Computed values

thermal atomic layer deposition of Mo on Mo(110) using Mo((CH₃)₃CN)2(N(CH₃)₂)2 followed by CH₃CH₂OH, doses: 10 Pa for 2 s then 100 Pa for 10 s, with 5 s purges
functional: a mean-field microkinetic model on RPBE//rev-vdW-DF2 (worse than guessing on published processes)
remark: this model missed its lab check; the model has no sink for the precursor's carbon, so any that stays limits growth; saturation is unsure, as dense layers rebuild the surface; no growth of Mo, with solid Mo2C favoured; that may be false, as this functional puts deposition too far uphill
net Mo atom uptake per ALD cycle at 100 °C: 0.00 atoms/nm²
net Mo atom uptake per ALD cycle at 200 °C: 0.00 atoms/nm²
net Mo atom uptake per ALD cycle at 300 °C: 0.00 atoms/nm²